Calculations on ZrO2 in the monoclinic P21/c phase (clamped to the polar phase's (101) plane at +1% biaxial strain, in its own lowest orientation) with r²SCAN+rVV10 (remark: not checked against measurements) yield a mean static k value at fixed strain of 23.5, a static permittivity normal to the film (at fixed strain, with its long axis in the film's plane and its twofold axis at about 45° to the film's normal) of 23.3, an ε∞ (mean) of 5.06, a minimum principal static dielectric constant (clamped, constant strain) of 20.2, an intermediate principal low-frequency dielectric constant at constant strain, ionic plus electronic of 23.2 and a largest principal low-frequency dielectric constant, clamped (fixed strain) of 26.9. Calculations on cleavage of hydrogen from surface-bound CH2CHC, with CHCHC and H both staying adsorbed, on θ-CuAl2(001) terminated by aluminum with optB88-vdW//rev-vdW-DF2 (remark: the same calculation in rev-vdW-DF2 missed its lab check) yield a transition-state energy relative to the adsorbed reactant of 1.43 eV. Calculations on an O atom (bonded to 2 In, 1 Ga and 1 Zn; 2.93 Å from the defect) at interstitial H (charge -1; as H on metal; nearest metals Zn at 1.6 Å, In at 1.9 Å, Zn at 2.9 Å, In at 3.1 Å and Ga at 3.2 Å) in amorphous InGaZnO4 cooled from the melt at 270 K/ps with r2SCAN meta-GGA (remark: such values missed their lab check; a learned potential made the glass; usually not the lowest form at this charge; the sign means little, as η is near 1) yield a ¹⁷O quadrupole coupling constant (C_Q) of 1.79 MHz and a η (EFG) of 0.93. With ωB97M-V//ωB97X-D3(BJ), we obtain for the gas-phase DI channel e⁻ + SnO2 → 2e⁻ + SnO⁺ + O (remark: not checked against measurements; unsure, as CCSD(T) disagrees) a 0 K thermochemical limit for the reaction of 11.72 eV. With optB88-vdW//rev-vdW-DF2, we obtain for SiHBr* dissociation to SiH* + Br* at the (110) surface of tungsten (remark: the same calculation in rev-vdW-DF2 missed its lab check) a transition-state energy relative to the adsorbed reactant of 0.25 eV. Calculations on a C atom (bonded to 3 H and Si; one of 3 alike) of intact adsorbed SiMe3Cl on Ru(0001)-(2×2) with 0.25 ML of O in hcp sites (coverage 0.99 per nm²) with RPBE ΔSCF on r²SCAN+rVV10 geometries (remark: not checked against measurements; at best metastable, as a reacted form is lower; the hole is probably overscreened in this small cell) yield a C 1s XPS chemical shift vs. C bonded to 3 H and Si in TMCS vapor with the work function of the adsorbate-free surface added of -0.60 eV. Calculations on SiClF(ads) → SiCl(ads) + F(ads) on Si-terminated NiSi2(111) with RPBE//rev-vdW-DF2 yield a transition-state energy relative to the adsorbed reactant of 0.68 eV. Calculations on NaCl-type MgO with 2 Be substituted for Mg per 16 formula units (one quasi-random cell, (111) film clamped to the lattice of TiN, space group P1, pseudocubic axes a ≤ b ≤ c) with DFT-LDA (remark: the same calculation in r2SCAN+rVV10 missed its lab check; r2SCAN+rVV10 missed a lab check of how strain shifts anatase's soft mode) yield a frequency of the a-polarised soft phonon of 449 1/cm, a polar soft-mode frequency ωSM along b of 449 1/cm, a soft phonon frequency for polarization along c of 397 1/cm, a soft-mode share of the a-axis lattice permittivity of 0.13, a soft-mode share of the b-axis lattice permittivity of 0.14 and a soft-mode fraction of the ionic dielectric tensor component ε_ion,cc of 0.26. With HSE06 (relaxed in HSE06), we obtain for amorphous In-Ga-O (In:Ga = 1:2) containing one interstitial N2 molecule (at a site beside a void where it rests at charge 0 as an N2 molecule, with N bonded to no metal, and N bonded to no metal, Fermi level at the conduction band minimum, against N2 gas) (remark: a learned potential made the glass; not checked against measurements; without dispersion; one site in one model; includes a lasting rearrangement of the glass) a defect formation energy E^f[X^q] for q = 0 of 2.00 eV. Calculations on an initially pristine α-quartz SiO2(0001) siloxane surface in which 1.4 oxygen atoms per nm² have each been exchanged for 2 Cl (1.44 nm² cell) with r²SCAN+rVV10 (remark: a rebuilt layer, which a real surface needn't reach) yield a VBM of the upper half of the slab vs. vacuum of -8.53 eV and a LUMO level of the upper half of the slab relative to vacuum of -2.35 eV. With r²SCAN+rVV10, we obtain for wurtzite-structure GaN containing 16.7 at.% magnesium and 16.7 at.% silicon relative to total cations (stress-free, one quasi-random Ga32Mg8Si8N48 cell, uniform polarization reversal through the layered hexagonal structure) (remark: not checked against measurements) a polarization switching barrier of 424.6 meV per formula unit, an energy difference between the reversed and initial states at fixed dopant positions of 3.1 meV per formula unit and a spontaneous polarization Ps (half the switched charge along c) of 134.5 μC cm⁻². Calculations on butanethiol adsorbed on H-passivated Si(110) with a single H bonded to every outermost Si atom (1.25 nm² cell) with r²SCAN+rVV10 (remark: not checked against measurements) yield a molecular E_ads, negative for exothermic adsorption of -0.38 eV. Calculations on Hf(N(CH3)2)4 adsorbed on Hf/N-terminated HfN(100) with rev-vdW-DF2 (remark: this method missed its lab check on binding energies; the program warned about an electronic state) yield a harmonic Gibbs free energy of adsorption at 10 Pa and 200 °C of -1.27 eV, a harmonic Gibbs free energy of adsorption at 10 Pa and 300 °C of -0.89 eV and a harmonic Gibbs free energy of adsorption at 10 Pa and 400 °C of -0.50 eV. Calculations on MeOH adsorbed on bare bixbyite Y2O3(111) (coverage 0.52 per nm², reacted: split into CH3O (on Y) and H (on O), 1 O-H bond opened) with rev-vdW-DF2//r²SCAN+rVV10 (remark: other products may be lower) yield a reactive chemisorption energy, gas-phase reference (negative = exothermic) of -2.22 eV. Calculations on a Si atom (bonded to 3 H and N; one of 2 alike) of intact adsorbed trisilylamine on monoclinic HfO2(-111) hydroxylated to 2.3 bridged and 2.3 terminal OH groups/nm² (coverage 0.76 per nm²) with r²SCAN ΔSCF on r²SCAN+rVV10 geometries (remark: its lab check passed, but had no case like this) yield a Si 2p3/2 core ionization energy (relative to the vacuum level of the surface with no adsorbate, calibrated using one experimental peak) of 105.50 eV. Calculations on substitutional N on the O site in amorphous Ga-Zn-O (Ga:Zn = 2:1) (at an O site originally bonded to Ga at 1.85 Å, Ga at 2.03 Å, Zn at 2.12 Å, Zn at 2.15 Å) with DD-PBE0 (remark: a learned potential made the glass; not checked against measurements, and a related check on crystals missed; a single hole may be bound too weakly; one site in one model; includes a lasting rearrangement of the glass) yield a (1+/0) thermodynamic transition level below the conduction band edge of 1.62 eV and a (1+/0) thermodynamic transition level above the valence band edge of 2.55 eV. Calculations on the reaction CHCCH* → CHC* + CH* on Si-terminated PtSi(011) (axes b < a < c) with rev-vdW-DF2 (remark: this method missed its lab check) yield a transition-state energy relative to the adsorbed reactant of 3.02 eV. Calculations on the conversion of Ru(CH2C(CH)CH2) to Ru plus CH2C(CH)CH2 (all adsorbed) on a RuAl(100) slab terminated by Al atoms with harmonic transition-state theory on rev-vdW-DF2 (remark: this method missed its lab check on barriers) yield a lg(k_fwd/s⁻¹) at 200 °C of 4.1, a lg(k_fwd/s⁻¹) at 300 °C of 5.6, a lg(k_fwd/s⁻¹) at 400 °C of 6.6 and a log₁₀(k_−1/s⁻¹), reverse step, per site with θ = 1 for each reacting adsorbate, T = 300 °C of 6.3. With harmonic transition-state theory on r²SCAN+rVV10//rev-vdW-DF2, we obtain for the reaction CHCCHCHC* → CCHCHC* + CH* on Mo/Si-terminated tetragonal MoSi2(110) (remark: the same calculation in rev-vdW-DF2 missed its lab check on barriers) a lg(k_fwd/s⁻¹) at 200 °C of -0.9, a lg(k_fwd/s⁻¹) at 300 °C of 1.6, a lg(k_fwd/s⁻¹) at 400 °C of 3.4 and a log₁₀(k_−1/s⁻¹), reverse step, per site with θ = 1 for each reacting adsorbate, T = 300 °C of -6.4. With rev-vdW-DF2, we obtain for atomic Cl on CO-precovered Ir(111) (7.8 CO/nm²) (1.03 nm² cell) (remark: the layer rearranges into a higher form than its reference, and a lower one may exist) a smallest bond length between Cl of the adsorbate and Ir of the surface of 2.47 Å. With r2SCAN meta-GGA, we obtain for an O atom (neighbours Zn at 1.93 Å (which has 5 O), Zn at 1.94 Å (4 O), In at 2.17 Å (5 O), In at 2.30 Å (4 O); 3.43 Å from the defect) at an O vacancy (charge +1; the missing O was bonded to 2 In and 1 Zn; nearest metals In at 2.0 Å, Zn at 2.1 Å, In at 2.3 Å, In at 3.1 Å and Zn at 3.8 Å) in amorphous oxide of In and Zn in the atomic ratio 1:1 (remark: a learned potential made the glass; it may ionize in a larger cell; this form is never the stable one in HSE06) a s-like net spin within the atom's PAW radius of 0.006 electrons and a p-orbital spin population in the atom's PAW sphere of 0.043 electrons. Calculations on the TaNI2 adsorbate on an ε-TaN(10-11) slab with N termination with rev-vdW-DF2 (remark: some starts fell apart, so it may be short-lived) yield a smallest bond length between Ta of the adsorbate and N of the surface of 2.25 Å, a shortest bond from adsorbate Ta to surface Ta of 2.75 Å, a smallest bond length between I of the adsorbate and Ta of the surface of 2.88 Å, a smallest bond length between N of the adsorbate and Ta of the surface of 2.06 Å, a longest Ta–I bond in the adsorbed species of 2.83 Å and a Ta–N bond length in the adsorbate of 1.89 Å. With ωB97M-V//ωB97X-D3(BJ), we obtain for bond breaking in a free HBr molecule to give neutral Br and H atoms (remark: not checked against measurements) a dissociation energy at 0 K of 3.62 eV. With optB88-vdW//r²SCAN+rVV10, we obtain for the reaction N-[C3H7Cl2Si]* + MoCl5 → N-MoCl4* + [C3H7Cl2Si]Cl at a full inhibitor layer of trichloro(propyl)silane (bound by Si(nPr)Cl3 + H* → SiC3H7Cl2* + HCl; 2.6 per nm²), less one molecule per cell, on NH2/NH-terminated amorphous Si3N4 (4.3 NH2/nm², 4.3 NH/nm²) (1.16 nm² cell) (remark: not checked against measurements; its edge-sharing tetrahedra may be unusually reactive; one patch of a glass that a learned potential made; the slab has a lower form) a ΔE, separated reactants → adsorbed products of -2.07 eV. Calculations on a Zn atom (bonded to 4 O; to 5 O without the defect; 3.94 Å from the defect) at an O vacancy (charge 0; the missing O was bonded to 1 In and 4 Zn; nearest metals Zn at 1.7 Å, Zn at 1.7 Å, In at 2.3 Å, Zn at 2.3 Å and Zn at 2.4 Å) in amorphous oxide of In and Zn in the atomic ratio 1:5 with LAK on r²SCAN geometries (remark: such values missed their lab check; a learned potential made the glass; it may ionize in a larger cell) yield a nuclear quadrupole coupling constant C_Q of ⁶⁷Zn of -12.5 MHz. With transition-state theory on optB88-vdW//r²SCAN+rVV10, we obtain for the reaction O-H* + Ru(tmm)(CO)3 → O-Ru(CO)3(tmm·H)* (Ru(tmm)(CO)3 = tricarbonyl(trimethylenemethane)ruthenium) at a full inhibitor layer of bis(dimethylamino)dimethylsilane (bound by SiMe2(NMe2)2 + H* → SiC4H12N* + C2H7N; 2.0 per nm²) on amorphous TiO2 with 4.1 OH per nm² (1.46 nm² cell, gas at 10 Pa) (remark: not checked against measurements; an unconfirmed saddle; one patch of a glass that a learned potential made; the product can fall back, so it assumes a further step that takes 1 s; with estimated vibrations) a log10(r_net / s⁻¹) per site at 150 °C, competing reactions neglected of -9.5, a log10(r_net / s⁻¹) per site at 250 °C, competing reactions neglected of -10.2 and a log10(r_net / s⁻¹) per site at 350 °C, competing reactions neglected of -10.8. With RPBE//r²SCAN+rVV10, we obtain for the reaction SiH3(g) + Cl* → SiH3Cl(g) (abstraction by a radical) at a surface Ge atom next to Si on (2×1) phase of Cl-covered Si(001) (2.36 nm² cell) (remark: r2SCAN+rVV10 missed its lab check on barriers; no saddle was found) an Ea,overall incl. desorption (largest energy increase from any state to a later one) of 0.00 eV. With HSE06 on r²SCAN geometries, we obtain for an O atom (bonded to 4 In; 3.25 Å from the defect) at an O vacancy (charge 0; the missing O was bonded to 4 In; nearest metals In at 1.8 Å, In at 2.0 Å, In at 2.8 Å, In at 2.8 Å and In at 3.7 Å) in amorphous In-Zn oxide (In:Zn = 5:1) (remark: such values missed their lab check; a learned potential made the glass; the structure isn't a minimum in HSE06; it may ionize in a larger cell; includes a lasting rearrangement of the glass) a ¹⁷O quadrupole coupling constant (C_Q) of 1.85 MHz. Calculations on the aqueous equilibrium [Sn(OH)4(H2O)2] + Cl⁻ + H⁺ ⇌ [SnCl(OH)3(H2O)2] + H2O with PBE0-D3(BJ)/SMD//B3LYP-D4 with no outer waters and a literature proton hydration energy (remark: not checked against measurements, and ωB97M-V/SMD's mean absolute error on binding constants is 8.1 log units) yield a logarithm of the equilibrium constant (log_10 K) at 25 °C of 13.2. With r2SCAN meta-GGA, we obtain for an O atom (bonded to 2 In and 1 Zn; to 2 In and 2 Zn without the defect; 2.84 Å from the defect) at interstitial H (charge -1; as H on metal; nearest metals Zn at 1.7 Å, Zn at 1.8 Å, Zn at 2.7 Å, Zn at 3.1 Å and Zn at 3.2 Å) in amorphous In-Ga-Zn oxide (In:Ga:Zn = 5:1:6) (remark: such values missed their lab check; a learned potential made the glass; usually not the lowest form at this charge; the sign means little, as η is near 1) a ¹⁷O quadrupole coupling constant (C_Q) of 3.69 MHz and a η (EFG) of 0.96. With r²SCAN+rVV10, we obtain for aniline adsorbed on TiN(111), with a full layer of F in the places of the next N (0.93 nm² cell) a Δμz of the cell on adsorption, with z along the outward normal and positive meaning positive end outward of -0.15 e Å, a work function change upon adsorption of 0.28 eV, a zero-point energy correction to the adsorption energy of 0.02 eV and an adsorption entropy from harmonic vibrational frequencies at 250 °C and 1 bar of -161 J/(mol K). Calculations on the reaction HfCp(NMe2)3 → Hf(C5H5)(NMe2)2* + NMe2* (HfCp(NMe2)3 = (cyclopentadienyl)tris(dimethylamido)hafnium) at a full inhibitor layer of 1,3-dimethylimidazol-2-ylidene (bound by IMe → C5H7N2* + ½ H2; 3.4 per nm²) on bare (111) face of copper (1.48 nm² cell) with rev-vdW-DF2//r²SCAN+rVV10 (remark: not checked against measurements; a surface atom is drawn up, over an unknown barrier; from a constrained structure, not a true saddle) yield a TS energy relative to separated reactants of 2.65 eV, an activation energy Ea referenced to the adsorbed state of 3.35 eV and a shift of the transition-state energy by the inhibitor, inhibited less uninhibited surface, each at its best site of 2.84 eV.